Calculated properties

AlNb₄Ru₅ (#123)
functional: r2SCAN meta-GGA
heat of formation: -0.40 eV per atom

As₅PSc₆ (#12)
functional: PET-MAD-S 1.6 (machine-learned potential)
heat of formation: -1.62 eV per atom

CuF₆Mo (#148)
functional: GAM
heat of formation: -2.19 eV per atom

AlGaSe₃TeZn (#1)
functional: r2SCAN meta-GGA
heat of formation: -0.78 eV per atom